First-principles data

With PBEsol ΔSCF on r2SCAN+rVV10 geometries, we obtain for a Ni atom (in C3NiO3; bonded to 3 C, and to N of the surface) of the adsorbed product of the step Ni(CO)4 → Ni(CO)3* + CO on NH2/NH-terminated β-Si3N4(0001) with 6.0 NH2 nm⁻² and 6.0 NH nm⁻² (at a coverage of 0.67/nm²) (remark: its lab check passed, but had no case like this; its calibration, in a metal, may not carry over; the product may have lower forms; less sure for a transition metal in a compound) a core-level Ni 2p3/2 binding energy (from the vacuum level of the adsorbate-free surface, calibrated to one measured line) of 858.68 eV. With RPBE ΔSCF on r2SCAN+rVV10 geometries, we obtain for a surface Ni atom (bonded to H and 4 Si, and to Si of the adsorbate; 0.2 Å above the adsorbate-free surface's top heavy atom) beside intact adsorbed SiH3(NEt2) on bare (010) surface of NiSi (space group Pnma, b < a and b < c) (at a coverage of 0.89/nm²) (remark: its lab check passed, but had no case like this; the thin slab distorts; the surface is metastable, as it has a lower form; its calibration, in a metal, may not carry over) a core-level Ni 2p3/2 binding energy (from the Fermi level, calibrated to one measured line) of 853.70 eV.